Calculations on K6OBr2Cl2 (C2/m) with r²SCAN+rVV10 shifted to the HSE06 gap yield an onset of direct absorption at 1 per μm of 2.92 eV, a calculated onset above band gap of 0.12 eV, an onset of direct absorption at 10 per μm of 5.70 eV, a direct absorption at 589 nm of 0.00 per μm and an efficiency of an ideal solar cell 0.5 μm thick by direct absorption of 5.0 %.

Calculations on ZnZrCl6 (P-31c) with r²SCAN+rVV10 shifted to the HSE06 gap yield an onset of direct absorption at 1 per μm of 4.66 eV, a calculated onset above band gap of 0.05 eV, an onset of direct absorption at 10 per μm of 4.80 eV, a direct absorption at 589 nm of 0.00 per μm and an efficiency of an ideal solar cell 0.5 μm thick by direct absorption of 0.0 %.

With r²SCAN+rVV10 shifted to the HSE06 gap, we obtain for Ge(BF4)2 (C2/m) an onset of direct absorption at 1 per μm of 6.93 eV, a calculated onset above band gap of 0.05 eV, an onset of direct absorption at 10 per μm of 6.95 eV, a direct absorption at 589 nm of 0.00 per μm and an efficiency of an ideal solar cell 0.5 μm thick by direct absorption of 0.0 %.

Calculations on ZnTaNbO6 (P21212) with r²SCAN shifted to the HSE06 gap yield an onset of direct absorption at 1 per μm of 5.13 eV, a calculated onset above band gap of 0.06 eV, an onset of direct absorption at 10 per μm of 5.27 eV, a direct absorption at 589 nm of 0.00 per μm and an efficiency of an ideal solar cell 0.5 μm thick by direct absorption of 0.0 %.

Calculations on C16H12Br2N4O (Fdd2) with r²SCAN+rVV10 shifted to the HSE06 gap yield an onset of direct absorption at 1 per μm of 3.90 eV, a calculated onset above band gap of 0.11 eV, an onset of direct absorption at 10 per μm of 3.90 eV, a direct absorption at 589 nm of 0.00 per μm and an efficiency of an ideal solar cell 0.5 μm thick by direct absorption of 0.1 %.

Calculations on K3PdIn3O8 (R-3m) with r²SCAN shifted to the HSE06 gap yield an onset of direct absorption at 1 per μm of 3.83 eV, a calculated onset above band gap of 0.73 eV, an onset of direct absorption at 10 per μm of 4.19 eV, a direct absorption at 589 nm of 0.00 per μm and an efficiency of an ideal solar cell 0.5 μm thick by direct absorption of 0.5 %.

Calculations on FrNbF6 (P42/mcm) with r²SCAN shifted to the HSE06 gap yield an onset of direct absorption at 1 per μm of 7.67 eV, a calculated onset above band gap of 0.10 eV, an onset of direct absorption at 10 per μm of 7.97 eV, a direct absorption at 589 nm of 0.00 per μm and an efficiency of an ideal solar cell 0.5 μm thick by direct absorption of 0.0 %.

Calculations on ScWN3 (P21/m) with r²SCAN shifted to the HSE06 gap yield an onset of direct absorption at 1 per μm of 2.83 eV, a calculated onset above band gap of 0.23 eV, an onset of direct absorption at 10 per μm of 3.09 eV, a direct absorption at 589 nm of 0.00 per μm and an efficiency of an ideal solar cell 0.5 μm thick by direct absorption of 6.1 %.

With r²SCAN+rVV10 shifted to the HSE06 gap, we obtain for KErSnCl6 (P312) (remark: 4f levels left out) an onset of direct absorption at 1 per μm of 4.80 eV, a calculated onset above band gap of 0.07 eV, an onset of direct absorption at 10 per μm of 4.89 eV, a direct absorption at 589 nm of 0.00 per μm and an efficiency of an ideal solar cell 0.5 μm thick by direct absorption of 0.0 %.

Calculations on Pb2WO5 (C2/m) with r²SCAN shifted to the HSE06 gap yield an onset of direct absorption at 1 per μm of 4.32 eV, a calculated onset above band gap of 0.33 eV, an onset of direct absorption at 10 per μm of 4.92 eV, a direct absorption at 589 nm of 0.00 per μm and an efficiency of an ideal solar cell 0.5 μm thick by direct absorption of 0.0 %.

Calculations on NaLaTe2O8 (I-4) with r²SCAN shifted to the HSE06 gap yield an onset of direct absorption at 1 per μm of 4.35 eV, a calculated onset above band gap of 0.03 eV, an onset of direct absorption at 10 per μm of 4.87 eV, a direct absorption at 589 nm of 0.00 per μm and an efficiency of an ideal solar cell 0.5 μm thick by direct absorption of 0.0 %.

Calculations on Sr2GeS8O28 (P21/c) with r²SCAN shifted to the HSE06 gap yield an onset of direct absorption at 1 per μm of 6.55 eV, a calculated onset above band gap of 0.81 eV, an onset of direct absorption at 10 per μm of 7.97 eV, a direct absorption at 589 nm of 0.00 per μm and an efficiency of an ideal solar cell 0.5 μm thick by direct absorption of 0.0 %.

With r²SCAN shifted to the HSE06 gap, we obtain for Ag2(NO3)Cl (Pnma) an onset of direct absorption at 1 per μm of 3.77 eV, a calculated onset above band gap of 0.51 eV, an onset of direct absorption at 10 per μm of 3.97 eV, a direct absorption at 589 nm of 0.00 per μm and an efficiency of an ideal solar cell 0.5 μm thick by direct absorption of 0.3 %.

With r²SCAN shifted to the HSE06 gap, we obtain for Cs3TlTe2O8 (P-3m1) an onset of direct absorption at 1 per μm of 4.38 eV, a calculated onset above band gap of 0.48 eV, an onset of direct absorption at 10 per μm of 4.42 eV, a direct absorption at 589 nm of 0.00 per μm and an efficiency of an ideal solar cell 0.5 μm thick by direct absorption of 0.0 %.

With r²SCAN+rVV10 shifted to the HSE06 gap, we obtain for Rb4HBr2Cl (P2/m) an onset of direct absorption at 1 per μm of 4.84 eV, a calculated onset above band gap of 0.16 eV, an onset of direct absorption at 10 per μm of 4.99 eV, a direct absorption at 589 nm of 0.00 per μm and an efficiency of an ideal solar cell 0.5 μm thick by direct absorption of 0.0 %.

With r²SCAN+rVV10 shifted to the HSE06 gap, we obtain for C12H11NO2S2 (P-1) an onset of direct absorption at 1 per μm of 3.60 eV, a calculated onset above band gap of 0.06 eV, an onset of direct absorption at 10 per μm of 3.65 eV, a direct absorption at 589 nm of 0.00 per μm and an efficiency of an ideal solar cell 0.5 μm thick by direct absorption of 0.9 %.

With r²SCAN shifted to the HSE06 gap, we obtain for FrSr2Ta3O10 (P4/mmm) an onset of direct absorption at 1 per μm of 4.77 eV, a calculated onset above band gap of 1.31 eV, an onset of direct absorption at 10 per μm of 5.59 eV, a direct absorption at 589 nm of 0.00 per μm and an efficiency of an ideal solar cell 0.5 μm thick by direct absorption of 0.0 %.

Calculations on Ca3Mn2Si4O14 (C2/c) with r²SCAN+U shifted to the HSE06 gap yield an onset of direct absorption at 1 per μm of 4.07 eV, a calculated onset above band gap of 0.29 eV, an onset of direct absorption at 10 per μm of 4.95 eV, a direct absorption at 589 nm of 0.00 per μm and an efficiency of an ideal solar cell 0.5 μm thick by direct absorption of 0.1 %.

Calculations on Cs2ZnHfS4 (Fddd) with r²SCAN+rVV10 shifted to the HSE06 gap yield an onset of direct absorption at 1 per μm of 4.43 eV, a calculated onset above band gap of 0.19 eV, an onset of direct absorption at 10 per μm of 4.68 eV, a direct absorption at 589 nm of 0.00 per μm and an efficiency of an ideal solar cell 0.5 μm thick by direct absorption of 0.0 %.

Calculations on C8H12Br2O4 (P21/c) with r²SCAN+rVV10 shifted to the HSE06 gap yield an onset of direct absorption at 1 per μm of 5.74 eV, a calculated onset above band gap of 0.06 eV, an onset of direct absorption at 10 per μm of 5.80 eV, a direct absorption at 589 nm of 0.00 per μm and an efficiency of an ideal solar cell 0.5 μm thick by direct absorption of 0.0 %.

With r²SCAN shifted to the HSE06 gap, we obtain for Na2AgZrF8 (Cmmm) an onset of direct absorption at 1 per μm of 3.08 eV, a calculated onset above band gap of 0.03 eV, an onset of direct absorption at 10 per μm of 3.08 eV, a direct absorption at 589 nm of 0.00 per μm and an efficiency of an ideal solar cell 0.5 μm thick by direct absorption of 1.1 %.

Calculations on Cs2Ga3(As3O10)(AsO4)2 (C2/c) with r²SCAN shifted to the HSE06 gap yield an onset of direct absorption at 1 per μm of 5.39 eV, a calculated onset above band gap of 0.64 eV, an onset of direct absorption at 10 per μm of 6.28 eV, a direct absorption at 589 nm of 0.00 per μm and an efficiency of an ideal solar cell 0.5 μm thick by direct absorption of 0.0 %.

With r²SCAN+rVV10 shifted to the HSE06 gap, we obtain for C5H6O4Zn (P2/c) an onset of direct absorption at 1 per μm of 7.00 eV, a calculated onset above band gap of 0.24 eV, an onset of direct absorption at 10 per μm of 7.33 eV, a direct absorption at 589 nm of 0.00 per μm and an efficiency of an ideal solar cell 0.5 μm thick by direct absorption of 0.0 %.

With r²SCAN shifted to the HSE06 gap, we obtain for CuZnMo2O8 (P1) an onset of direct absorption at 1 per μm of 3.69 eV, a calculated onset above band gap of 0.04 eV, an onset of direct absorption at 10 per μm of 5.58 eV, a direct absorption at 589 nm of 0.00 per μm and an efficiency of an ideal solar cell 0.5 μm thick by direct absorption of 0.5 %.

With r²SCAN shifted to the HSE06 gap, we obtain for RbHg2O2 (P-1) an onset of direct absorption at 1 per μm of 2.80 eV, a calculated onset above band gap of 0.25 eV, an onset of direct absorption at 10 per μm of 3.00 eV, a direct absorption at 589 nm of 0.00 per μm and an efficiency of an ideal solar cell 0.5 μm thick by direct absorption of 6.4 %.

With r²SCAN shifted to the HSE06 gap, we obtain for Zn(HSeO3)2 (P21/c) an onset of direct absorption at 1 per μm of 6.16 eV, a calculated onset above band gap of 0.27 eV, an onset of direct absorption at 10 per μm of 6.32 eV, a direct absorption at 589 nm of 0.00 per μm and an efficiency of an ideal solar cell 0.5 μm thick by direct absorption of 0.0 %.

Calculations on NaMg2InSe4 (I-42m) with r²SCAN+rVV10 shifted to the HSE06 gap yield an onset of direct absorption at 1 per μm of 3.04 eV, a calculated onset above band gap of 0.02 eV, an onset of direct absorption at 10 per μm of 3.77 eV, a direct absorption at 589 nm of 0.00 per μm and an efficiency of an ideal solar cell 0.5 μm thick by direct absorption of 4.1 %.

With r²SCAN+U shifted to the HSE06 gap, we obtain for Cs6Ni5F16 (Cmce) an onset of direct absorption at 1 per μm of 6.27 eV, a calculated onset above band gap of 0.07 eV, an onset of direct absorption at 10 per μm of 8.00 eV, a direct absorption at 589 nm of 0.00 per μm and an efficiency of an ideal solar cell 0.5 μm thick by direct absorption of 0.0 %.

With r²SCAN shifted to the HSE06 gap, we obtain for Na2Al2O(BO3)2 (Cc) an onset of direct absorption at 1 per μm of 7.09 eV, a calculated onset above band gap of 0.74 eV, an onset of direct absorption at 10 per μm of 7.95 eV, a direct absorption at 589 nm of 0.00 per μm and an efficiency of an ideal solar cell 0.5 μm thick by direct absorption of 0.0 %.

With r²SCAN shifted to the HSE06 gap, we obtain for LiHgRhF6 (P-31c) an onset of direct absorption at 1 per μm of 3.66 eV, a calculated onset above band gap of 0.08 eV, an onset of direct absorption at 10 per μm of 3.75 eV, a direct absorption at 589 nm of 0.00 per μm and an efficiency of an ideal solar cell 0.5 μm thick by direct absorption of 0.7 %.

Calculations on (NH4)3Al2(PO4)3 (C2/c) with r²SCAN shifted to the HSE06 gap yield an onset of direct absorption at 1 per μm of 7.84 eV, a calculated onset above band gap of 1.00 eV, an onset of direct absorption at 10 per μm of 8.81 eV, a direct absorption at 589 nm of 0.00 per μm and an efficiency of an ideal solar cell 0.5 μm thick by direct absorption of 0.0 %.

Calculations on HgMn(SeCN)4 (I-4) with r²SCAN shifted to the HSE06 gap yield an onset of direct absorption at 1 per μm of 3.50 eV, a calculated onset above band gap of 0.29 eV, an onset of direct absorption at 10 per μm of 3.66 eV, a direct absorption at 589 nm of 0.00 per μm and an efficiency of an ideal solar cell 0.5 μm thick by direct absorption of 1.2 %.